Simulation summary

AgGaTe₂ (R3m); r²SCAN+SOC; density of states within about 0.2 eV of the Fermi level: 0.189 states/eV per atom; mean Fermi velocity: 2.956 10⁵ m/s
HfSn3Zr4C2 (Fmmm); DFT-PBEsol; elastic Debye temperature: 235.4 K
BiI₆In₂Rb (R3); DFT-HSE06 (remark: without LO-TO splitting); top optical phonon: 108 cm-1
Cu₆SeTe₃ (R3); DFT-PBEsol; volume: 18.3 Å³/atom
BaAgO2 (Cmcm); mBEEF (remark: doubtful: it includes the strain energy of another functional's geometry); energy of formation: -1.50 eV/atom
β-NNbO; MS-B86bl; energy of formation: -1.63 eV/atom
Al₆As₅Sb (Cm); DFT-r2SCAN; highest zone-centre vibration of the computed cell: 398.6 cm⁻¹
ReS₃TaTe (P3m1); rev-vdW-DF2; density of states within about 0.2 eV of the Fermi level: 0.725 states/eV per atom